Simulation summary

r2SCAN+rVV10 run on amorphous SiO₂ presenting 1.4 free OH per nm², ligand transfer O* + TiF4 → O-TiF3* + F*, which hands F to a top Si atom (originally bonded to 4 O), 1.45 nm² cell (remark: not checked against measurements; a higher saddle may lie on the way; one patch of a glass that a learned potential made; the barrier may be largely the molecule's release from another site; the site is in a strained three-membered ring; the surface is metastable, as it has a lower form) finished: barrier height measured from the adsorbed state = 0.64 eV, transition state energy with respect to the separated reactants = -0.34 eV, reverse barrier = 1.72 eV
HSE06-D3//r2SCAN+rVV10 run on Hf(OtBu)4 adsorbed on hydroxylated anatase TiO2(001), with 4.7 terminal OH per nm², coverage 0.39 per nm², intact (remark: not checked against measurements; the real surface's reconstruction is left out; at best metastable, as a reacted form is lower in r2SCAN+rVV10) finished: energy of adsorption, negative when adsorption is favorable = -1.52 eV